Calculated properties

## orthorhombic CuPtY (Cmcm)
r2SCAN results
reflectance (450 nm): 48 %
reflectance (550 nm): 48 %
reflectance (633 nm): 51 %
reflectance (650 nm): 53 %

## Pt6CuZn10 (P-31m)
r2SCAN results
reflectance (450 nm): 55 %
reflectance (550 nm): 65 %
reflectance (633 nm): 75 %
reflectance (650 nm): 77 %

## RhPtZnGa (Pmmm)
r2SCAN results
reflectance (450 nm): 46 %
reflectance (550 nm): 53 %
reflectance (633 nm): 55 %
reflectance (650 nm): 55 %

## orthorhombic Ag5EuIn (Pnma)
r2SCAN results
reflectance (450 nm): 66 %
reflectance (550 nm): 68 %
reflectance (633 nm): 72 %
reflectance (650 nm): 72 %

## tetragonal Cu4Sc3Zr (P4/mmm)
r2SCAN results
reflectance (450 nm): 31 %
reflectance (550 nm): 43 %
reflectance (633 nm): 48 %
reflectance (650 nm): 49 %

## monoclinic BCu2Pd4 (C2/m)
r2SCAN results
reflectance (450 nm): 50 %
reflectance (550 nm): 57 %
reflectance (633 nm): 62 %
reflectance (650 nm): 63 %

## rhombohedral FeO6RhSr2 (R-3)
r²SCAN+U results
reflectance (450 nm): 19 %
reflectance (550 nm): 19 %
reflectance (633 nm): 21 %
reflectance (650 nm): 22 %

## ThCu2 (P6/mmm)
r2SCAN results
reflectance (450 nm): 42 %
reflectance (550 nm): 72 %
reflectance (633 nm): 73 %
reflectance (650 nm): 74 %